trigonal ordered Ba0.25Ca0.75Al2 [P3m1, #156], Ca_Al (q = 0) (site 2 of 4), supercell size: 36 atoms
functional: r2SCAN+SOC
density of states within about 0.4 eV of the Fermi level: 0.459 states/eV per atom

trigonal MgBeZnTe3 (11-20) [P3m1, #156], 4.2 Å slab
functional: r²SCAN
ionization potential: 5.94 eV

Fe13Ge3 [Pm-3m]
functional: r²SCAN
lattice constant a: 5.772 Å
lab value: a = 5.763 Å

rhombohedral BiFeO3 [R3c], Nb substituting for Bi, 1 in 8
functional: PBEsol+DMFT
largest lasting moment of a d shell in the paramagnet: 4.757 μB
largest instantaneous moment of a d shell: 4.779 μB

CaMgYZn, (110)-oriented film, ≈10 Å thick, Ca → Li substitution at the outermost Ca sites
functional: GGA-PBEsol
density of states within about 0.2 eV of the Fermi level: 0.812 states/eV per atom

orthorhombic Co4NiAl3 [Cmmm, #65]
functional: SevenNet-0 (machine-learned potential)
elastic Debye temperature: 483.2 K

orthorhombic Sc4CP2 [Pbam, #55]
functional: HSE
calculated band gap: 0.00 eV

monoclinic ZrCl2I2 [P2/c, #13], V_Cl (q = 0), 30-site supercell, all Δμ = 0 relative to the elemental phases
functional: LDA
remark: doubtful: it includes the strain energy of another functional's geometry
formation energy: 4.17 eV

CoPt2O6, (10-10)-oriented film, thickness ≈ 13 Å, indices referred to the ordered cell, Se substituted for the outermost O
functional: HSE
net magnetic moment: 0.40 μB per atom

In2PSb [P21/m], (010) surface, 8.3 Å film
functional: BEEF-vdW
remark: doubtful
density of states within about 0.2 eV of the Fermi level: 0.416 states/eV per atom

orthorhombic Mg3CuZn2CdSi2 [Amm2, #38]
functional: PET-MAD-S 1.6 (machine-learned potential)
formation energy: -0.05 eV per atom

orthorhombic VSe2 (vanadium diselenide) [Cmcm, #63]
functional: PBEsol+DMFT
largest lasting moment of a d shell in the paramagnet: 0.661 μB
largest instantaneous moment of a d shell: 1.897 μB
mass enhancement of the quasiparticles: 1.721

Mn [Pm-3n], (111) surface, 4.1 Å film
functional: PBEsol+DMFT
largest lasting moment of a d shell in the paramagnet: 3.569 μB
largest instantaneous moment of a d shell: 3.719 μB

monoclinic ordered HgSn0.5Ge0.5AsP [C2, #5]
functional: r²SCAN
formation energy: 0.00 eV per atom

rhombohedral CoPd2PtSe6 [R-3, #148]
functional: GGA-PBEsol
formation energy: -0.27 eV per atom

cubic CoPtZn2 (110) [Fm-3m, #225], 8.3 Å slab
functional: HSE03
remark: doubtful: it includes the strain energy of another functional's geometry
surface energy: -0.12 J/m²

tetragonal ordered Mg0.2Hg0.4Zn0.4Se [I-4m2, #119], Cu_Zn, on 1 of 10 sublattice sites
functional: GGA-PBEsol
substitution energy: 1.50 eV

Mg2Mo4Ni5Rh [I4/mmm]
functional: MACE-MPA-0 (machine-learned potential)
formation energy: -0.05 eV per atom

tetragonal ordered In0.2Al0.8P0.2Sb0.8 (100) [I-4, #82], 9.6 Å slab
functional: r²SCAN
surface energy: 1.00 J/m²

chalcopyrite lithium gallium selenide
functional: PET-MAD-S 1.6+D3(BJ) (machine-learned potential)
shear modulus (Hill average): 19.00 GPa
Young's modulus (Hill average): 49.15 GPa
elastic constant C11: 55.17 GPa
elastic constant C12: 27.08 GPa
elastic constant C13: 34.18 GPa
elastic constant C33: 56.93 GPa

cubic perovskite strontium ferrate(IV)
functional: LDA
remark: doubtful
density of states within about 0.4 eV of the Fermi level: 0.309 states/eV per atom
spin polarisation near the Fermi level: -36.56 %

tetragonal TaNbCrFe (110) [P4mm, #99], 4.3 Å slab
functional: r²SCAN
density of states within about 0.2 eV of the Fermi level: 0.955 states/eV per atom
spin polarisation near the Fermi level: -26.97 %
largest spin moment on one atom: 2.355 μB

hexagonal Ni3Co [P63/mmc, #194]
functional: WC
net magnetic moment: 0.91 μB per atom
lab value: Co0.25Ni0.75 (alloy, fcc, Fm-3m): saturation moment per atom = 0.876 μB (298 K)

monoclinic lanthanum tantalate, Pb_Ta, 12.5% Pb doping
functional: AM05
net spin moment of the cell: 1 μB
largest spin moment on one atom: 0.406 μB